Computed values

Formula; Symmetry; Functional; Bulk modulus [GPa]
Sc2Si; P4/nmm; r2SCAN meta-GGA; 85
Ca₅Au₃; I4/mcm; r2SCAN meta-GGA; 42
CoMn₂(PO₄)₃; P-1; r2SCAN+U; 146
Ba2ZnV2O8; P21/c; r2SCAN meta-GGA; 66
C₆H₄CsNO₃; P2₁/c; r2SCAN+rVV10; 20
CsBaAsS₄; Pnma; r2SCAN+rVV10; 25
KBa₂P₅O₁₅; Pc; r2SCAN meta-GGA; 42
Sc₄MoAl₃; I4/mmm; r2SCAN meta-GGA; 92
Ba₉Nb₂O(CN₂)N₈; P-1; r2SCAN meta-GGA; 60
MgTi₆S₁₂; C2/m; r2SCAN meta-GGA; 47
LaFeNi₄; P-6m2; r2SCAN meta-GGA; 138
ordered Sr₂NI₀.₅Br₀.₅; R-3m; r2SCAN+rVV10; 50